Computed values

r2SCAN0 predicts that Mo4TeS7 (No. 160) has a computed band gap of 2.19 eV.
PBEsol gives NiAu7 (No. 139) (remark: without LO-TO splitting) a top optical phonon of 170 cm⁻¹.